First-principles data

compound	space group	case	theory	remark	surface energy γ [J m⁻²]
In2GaAs3 (010)	Cc, monoclinic	19.0 Å thick film	GGA-PBEsol	-	0.6
collapsed tetragonal CaFe2As2	I4/mmm	(100) surface, 7.9 Å film	GGA-PBEsol	doubtful	1.7
TaW6	C2/m	(001) surface, 21.1 Å film	GGA-PBEsol	-	4.1
ordered Hg0.5Zn0.5S (11-20)	R3m, rhombohedral	5.9 Å thick film	GGA-PBE	-	0.4
B2 NiAl (110)	-	22.3 Å thick film	EAM (force field)	-	1.9
Cd2PI (11-20)	R3m, rhombohedral	6.5 Å thick film	PBE+D3	-	0.4
In2GaPAs2 (100)	Imm2, orthorhombic	4.2 Å thick film	PW91	doubtful: it includes the strain energy of another functional's geometry	0.4
Be2YTaSi2 (11-20)	P-3m1, trigonal	3.7 Å thick film	GGA-PBEsol	-	2.1